Calculated properties

Q: What does r2SCAN+rVV10 give for PbHgO in P4/nmm?
A: The reflectivity at 450 nm is 47 %, the reflectivity at 550 nm is 37 %, the reflectivity at 633 nm is 35 % and the reflectivity at 650 nm is 35 %.

Q: What does r2SCAN give for Mg3InGa3 in C2/m?
A: The reflectivity at 450 nm is 75 %, the reflectivity at 550 nm is 73 %, the reflectivity at 633 nm is 70 % and the reflectivity at 650 nm is 70 %.

Q: What does r2SCAN give for PdSnAs in P21/c?
A: The reflectivity at 450 nm is 56 %, the reflectivity at 550 nm is 56 %, the reflectivity at 633 nm is 55 % and the reflectivity at 650 nm is 55 %.

Task: estimate the r2SCAN result for CuAgZnGa in P4mm.
Answer: reflectivity at 450 nm 78 %, reflectivity at 550 nm 78 %, reflectivity at 633 nm 76 % and reflectivity at 650 nm 76 %

Q: What does r2SCAN give for FeIr2 in I4/mmm?
A: The reflectivity at 450 nm is 69 %, the reflectivity at 550 nm is 70 %, the reflectivity at 633 nm is 71 % and the reflectivity at 650 nm is 70 %.

Q: What does r2SCAN give for LaYRh4Sn2 in P-6m2?
A: The reflectivity at 450 nm is 49 %, the reflectivity at 550 nm is 56 %, the reflectivity at 633 nm is 57 % and the reflectivity at 650 nm is 58 %.

Task: estimate the r2SCAN+rVV10 result for Y4BiAs2Te in P2/m.
Answer: reflectivity at 450 nm 36 %, reflectivity at 550 nm 32 %, reflectivity at 633 nm 33 % and reflectivity at 650 nm 33 %

Q: What does r2SCAN give for Nb2Rh6B in Fm-3m?
A: The reflectivity at 450 nm is 66 %, the reflectivity at 550 nm is 63 %, the reflectivity at 633 nm is 59 % and the reflectivity at 650 nm is 58 %.

Task: estimate the r2SCAN result for Sc6TcTl2 in P-62m.
Answer: reflectivity at 450 nm 47 %, reflectivity at 550 nm 42 %, reflectivity at 633 nm 47 % and reflectivity at 650 nm 51 %

Task: estimate the r2SCAN result for Sr2ZnAl3 in Pmm2.
Answer: reflectivity at 450 nm 40 %, reflectivity at 550 nm 43 %, reflectivity at 633 nm 61 % and reflectivity at 650 nm 63 %

Task: estimate the r2SCAN result for Sc2HfCu4Ge4 in Immm.
Answer: reflectivity at 450 nm 50 %, reflectivity at 550 nm 50 %, reflectivity at 633 nm 48 % and reflectivity at 650 nm 48 %

Task: estimate the r2SCAN result for Co2GeAs in P21/c.
Answer: reflectivity at 450 nm 43 %, reflectivity at 550 nm 47 %, reflectivity at 633 nm 52 % and reflectivity at 650 nm 52 %